## YGe3 (#63)
DFT-r2SCAN results
electronic DOS in a window of about ±0.2 eV centered on the Fermi energy: 0.289 states/eV per atom

## Mn2AlB2 MAB phase (#65), +1.2% biaxial strain in the (001) plane
DFT-HSE06 results
remark: doubtful: the run may have ended in a false, metastable or unconverged electronic or spin state
magnetic moment: 0.20 μB/atom

## SiSe2 (#194)
HISS results
remark: doubtful
electronic DOS in a window of about ±0.2 eV centered on the Fermi energy: 0.307 states/eV per atom

## chalcopyrite-type CuPN2
DFT (LDA) results
absorption edge at α = 10 μm⁻¹: 3.183 eV
reflectance R at λ = 589 nm: 22.57 %
index of refraction at 589 nm: 2.810
extinction coefficient k at 589 nm: 0.003
index of refraction at 193 nm: 2.232
extinction coefficient k at 193 nm: 0.989

## In2AlSb3 (#44)
DFT-r2SCAN results
cell volume per atom: 33.2 Å³/atom

## LiZrCoSi (P42/mmc)
PBEsol+DMFT results
maximum PM-phase persistent d-shell moment: 0.309 μB
maximum instantaneous local moment of a d shell: 1.418 μB
mass enhancement m*/m: 1.513

## TaNiGe (#189)
DFT-PBEsol results
reflectance R at λ = 589 nm: 48.60 %
index of refraction at 589 nm: 3.866
index of refraction at 193 nm: 2.362
extinction coefficient k at 193 nm: 2.164

## MgTaPd2 (#65)
DFT-r2SCAN results
remark: doubtful
cell volume per atom: 15.9 Å³/atom